DFT results

Mg5Cd5Y2 (Pmmm) (1 + 1 superlattice) was studied in r2SCAN, where its average distance from Cd to its 12 nearest neighbors equals 3.190 Å.